Task: estimate the HSE06 at r2SCAN's lattice result for a copper-on-gallium substitution neighboring hydrogen in an interstitial position in zincblende AsGa (F4̄3m, cubic) (charge state -1, C_3v symmetry).
Answer: d(H–As) at the defect (64-atom host supercell, 1 k-point) 1.524 Å

Q: What does HSE06 at r2SCAN's lattice give for an arsenic-on-boron antisite defect neighboring hydrogen in an interstitial position in cubic AsB (F4̄3m, cubic) (charge state 0, C_3v symmetry)?
A: The d(H–As) at the defect (64-atom host supercell, 1 k-point) is 1.588 Å.